DFT results

Calculations on a boron dopant on a gallium site (B_Ga) in Ga3AlP4 (P-43m, no. 215) (ordered alloy) with r²SCAN yield a Bader charge of the B atom (defect charge 0) of 0.56 e.